Calculated properties

bare Ir(111), Mg atom (bonded to 4 C, and to 3 Ir of the surface) of intact adsorbed MgCp2, coverage 0.98 per nm² / RPBE ΔSCF on r2SCAN+rVV10 geometries (remark: not checked against measurements; partly dissociated, with a bond stretched by over 18%) / core-level Mg 2p3/2 binding-energy shift (relative to Mg bonded to 10 C in gaseous MgCp2, after adding the adsorbate-free surface's work function): -0.80 eV
bare RuAl(110), surface Ru atom (bonded to H, 6 Al and 4 Ru, and to C of the adsorbate; 0.1 Å above the adsorbate-free surface's top heavy atom) beside intact adsorbed C2H4, coverage 1.00 per nm² / r2SCAN ΔSCF on r2SCAN+rVV10 geometries (remark: its lab check passed, but had no case like this; its calibration, in a metal, may not carry over) / binding energy of the Ru 3d5/2 photoemission line (zero at the Fermi level, calibrated using one measured line): 278.70 eV
amorphous form of InGaZnO4, In atom (bonded to 5 O; 3.78 Å from the defect) at an O vacancy holding one H (charge -1; as H on metal; the missing O was bonded to 1 In, 1 Ga and 1 Zn; nearest metals In at 1.5 Å, Ga at 1.6 Å, Ga at 2.6 Å, Ga at 3.5 Å and Ga at 3.6 Å) / LAK on r2SCAN geometries (remark: such values missed their lab check, which had only other elements; a learned potential made the glass; the structure isn't a minimum in HSE06; metals trap two of the electrons, and in HSE06 such forms are almost never as stable as charge +1) / ¹¹⁵In C_Q: 245 MHz
zinc-blende AlAs (space group F-43m), Pd on Al's site, with the pure elements as reservoirs / hybrid DFT (HSE06) (remark: a hybrid suits this metal reservoir poorly; not checked against measurements) / energy of defect formation with the Fermi level at the gap centre: 2.42 eV / defect charge state q (E_F at midgap): -1 e / E_form at the VBM (q = +1): 2.15 eV / E_form at the VBM (q = 0): 2.65 eV / E_form at the VBM (q = -1): 3.46 eV / E_form at the VBM (q = -2): 5.17 eV
aqueous cleavage of the B-O bond of B(OH)2-OPO(OH)2 (a cluster model of borophosphosilicate glass) by OH⁻, 3 additional explicit water molecules, 1 M etchant, associative mechanism / r2SCAN-D4/SMD//B3LYP-D4 (remark: this method missed its lab check) / G_rel of the reactant complex (RC) at 25 °C, with the infinitely separated reactants set to zero: -90.3 kJ mol⁻¹ / ΔG of TS1 for B-O bond formation at 25 °C with respect to the separate reactants: -62.3 kJ mol⁻¹ / free-energy difference at 25 °C (first intermediate, an adduct, minus separated reactants): -74.3 kJ mol⁻¹ / second-intermediate free energy referenced to the free reactants (adduct, 25 °C): -78.0 kJ mol⁻¹ / Gibbs free energy of TS3 (B-O bond cleavage) relative to the separated reactants at 25 °C: -63.0 kJ mol⁻¹ / Gibbs free energy of the product complex relative to the separated reactants at 25 °C: -103.8 kJ mol⁻¹
amorphous In-Ga-Zn-O (In:Ga:Zn = 3:2:1), O atom (bonded to 1 In, 2 Ga and 1 Zn; 2.74 Å from the defect) at an O vacancy holding two H (charge 0; as two H on metals; the missing O was bonded to 2 In, 1 Ga and 1 Zn; nearest metals Zn at 1.9 Å, Ga at 2.1 Å, In at 2.5 Å, In at 3.1 Å and In at 3.6 Å) / LAK on r2SCAN geometries (remark: such values missed their lab check; a learned potential made the glass) / electric quadrupole coupling constant C_Q of the O-17 nucleus: 1.52 MHz
SiH2Br adsorbed on C49 TiSi2(021) with Si termination (a < c < b setting) / rev-vdW-DF2 / net charge of the adsorbed species by Bader analysis: -0.26 e / adsorption-induced work function change at a coverage of one adsorbate per 1.36 nm²: -0.06 eV / maximum harmonic vibrational wavenumber of the adsorbate: 2169 cm-1
fluorinated wurtzite ZnO(10-10), with 11.9 F per nm², band of the antisymmetric Zn-F stretch of F bonded to three Zn (mixed with the skeletal bend at Zn bonded to four F and O; skeletal bend at Zn bonded to two F and two O; 12 modes per cell), 1.3 nm² surface cell / DFT (PBEsol) (remark: not checked against measurements; less sure, as it couples to atoms that were held) / surface-normal component of the infrared intensity per cell: 20 km/mol